Computed values

At the r2SCAN level, Pd6PtAu5 in Immm, #71 shows a V/N of 16.0 Å³ per atom.